First-principles data

Formula; System; Method; Remark; kf,H/kf,D at 125 °C; kf,H/kf,D at 400 °C
SiO2 on Si0.75Ge0.25(001) strained to Si; Si dangling bond (backed by two Si and one Ge, a model of the Pb1 centre) near the interface, 1.0 Å into the Si0.75Ge0.25 from interface 1, total charge +1, reaction: Si-H + H on an anion → bare Si + H2; r2SCAN + harmonic transition-state theory; "one path at one site in one model; the H2 is bound to the site; the reactants have a lower arrangement; only H's modes are counted; no tunnelling; the same calculation in HSE06 missed its lab check"; 2.7; 1.9
V_O near the a-SiO2/a-InGaZnO4 interface, model 2; 1.8 Å into the amorphous SiO2 from interface 1, total charge 0, reaction: Si-Si + HF → Si-F + H-Si; r2SCAN + harmonic transition-state theory; "one path at one site in one model; may include a change elsewhere in the stack; the reactants have a lower arrangement; only H's modes are counted, with one too many at the saddle; no tunnelling; not checked against measurements"; 1.8; 1.3